Calculated properties

Compound  Space group  Functional  Remark  Formation energy [eV/atom]
Mo2TeSe3  C2/m  BEEF-vdW  -  -0.52
C1 N2 Nb1 Ta2  Pm  PBEsol  -  -0.99
C1 Ge1 Nb1 Zr1  P6̄m2  r2SCAN  -  -0.77
Rb2PdF3Br  Amm2  AM05  -  -1.86
V₂CSn MAX phase  -  SOGGA11  -  -0.56
Al3 As1 Bi3 In1  Pmm2  SevenNet-l3i5 (machine-learned potential)  -  -0.02
Al5 In2 P7  R3m  LDA  doubtful: it includes the strain energy of another functional's geometry  -0.47
Ca2LaTaO6  R-3  r2SCAN+D3(BJ)-ATM  -  -3.39
Zr2AuAl2  P4/mbm  r2SCAN+rVV10  doubtful: it includes the strain energy of another functional's geometry  -0.65
Li1 N1 Sr2 Te1  P4/mmm  r2SCAN  -  -1.19
C2 K1 Pt1 Rb1  P3m1  rSCAN  -  -0.18
Ga4P3As  R-3m  r2SCAN  -  -0.04